First-principles data

RPBE run on single zinc adatom at the B-type step edge, with its triangular microfacet, on gold (111) finished: total-energy difference, adatom at the base of the step minus adatom on the terrace = -0.319 eV
optB88-vdW//rev-vdW-DF2 run on MoBr adsorbed on Si-terminated Mo3Si(110) precovered with 14.8 Si per nm², 1.35 nm² cell (remark: the same calculation in rev-vdW-DF2 missed its lab check on clean surfaces; the surface itself rearranges; the layer has a lower arrangement that the search missed) finished: energy of formation from Mo(s), HBr(g) and H2(g) = -1.35 eV, change in adsorption energy relative to the clean surface (positive = weaker binding) = -0.37 eV
HSE06 run on Si3N4 with an overlayer of SiO2, O atom (bonded to 2 Si at 1.60 to 1.61 Å with an angle of 130°; 5.0 Å from the defect's centre; 1.5 Å into the amorphous SiO2 from the interface) at an O vacancy (charge 0; 5.1 Å into the amorphous SiO2 from the interface) in a stack (remark: one small model of the interface) finished: IAO partial charge on O in the ground state = -0.91 e
TASK run on an O vacancy near the interface of amorphous SiO2 on monolayer MoS2, 4.0 Å into the amorphous SiO2 from interface 2, at a site bonded to 2 Si (remark: one site in one model; shallow levels aren't counted) finished: stable charge state across the band gap of monolayer MoS2 = 0.00 e
r2SCAN run on a-In-Zn-O (cation ratio In:Zn = 1:3), Zn atom (bonded to 4 O; 3.93 Å from the defect) at two interstitial H from a split H2 (charge 0; as one H on metal and a hydroxyl; the metals nearest to either H are Zn at 1.6 Å, Zn at 1.7 Å, Zn at 2.5 Å, Zn at 2.5 Å and In at 2.7 Å) (remark: such values missed their lab check; a learned potential made the glass; includes a lasting rearrangement of the glass) finished: ⁶⁷Zn quadrupolar coupling constant C_Q = -15.6 MHz, ηQ = 0.88
r2SCAN run on a-In-Ga-O (cation ratio In:Ga = 1:5), Ga atom (bonded to 4 O; to 5 O without the defect; 2.20 Å from the defect) at an O vacancy holding one H (charge -1; as H on metal; the missing O was bonded to 3 Ga; nearest metals Ga at 2.0 Å, Ga at 2.2 Å, Ga at 2.2 Å, Ga at 3.4 Å and In at 3.5 Å) (remark: not checked against measurements; a learned potential made the glass; it may ionize in a larger cell; metals trap two of the electrons, and in HSE06 such forms are almost never as stable as charge +1; without the cell's charged background, about 0.2 eV higher per unit of positive charge; with the core hole its sign may differ) finished: initial-state Ga 1s binding energy relative to the average for gallium in the defect-free film = 0.23 eV, Ga 1s binding energy shift without final-state effects, relative to the same atom in the absence of the defect = 0.18 eV
HSE06 run on β-Si3N4, Se substituting for N (Se_N), charge -2, spin 1/2, on the N site with 3 Si at a mean 1.74 Å, about C1 symmetry (remark: this charge is never the stable one) finished: total spin population on the N atoms = 0.24 electrons, total spin population on the Se atoms = 0.14 electrons, total spin population on the Si atoms = 0.62 electrons
r2SCAN ΔSCF on r2SCAN+rVV10 geometries run on clean α-Al2O3(1-102), surface Al atom (bonded to 5 O, and to O of the adsorbate; 0.2 Å below the adsorbate-free surface's top heavy atom) beside intact adsorbed MeOH, coverage 0.82 per nm² finished: Al 2p3/2 CLS relative to the substrate component = 0.10 eV, Al 2p3/2 core-level shift excluding final-state screening, relative to the same line of the substrate = -0.13 eV, final-state contribution to the Al 2p3/2 core-level shift relative to the substrate peak = 0.23 eV